- clean Si(111)-2×2 with adatoms, band of the rock of GeH3 bonded to Si (2 modes per cell) at the reacting site after the step GeH4(g) → GeH3* + H* (at an adatom and the nearest rest atom (bare Si and bare Si)), 1.5 nm² cell: r²SCAN+rVV10 (remark: the product may have lower forms) mean harmonic wavenumber weighted by IR intensity 446 1/cm, harmonic wavenumber with deuterium substituted for hydrogen 338 1/cm
- (101) surface of α-cristobalite SiO2 with 4.9 Q³ silanols/nm², band of the O-H stretch of OH bonded to Si (3 modes per cell) at the reacting site before the step O-H* + MoOCl4 → O-MoOCl3* + HCl, 1.6 nm² per periodic cell: PBEsol (remark: such values missed their lab check in r2SCAN+rVV10) mean harmonic wavenumber weighted by IR intensity 3587 1/cm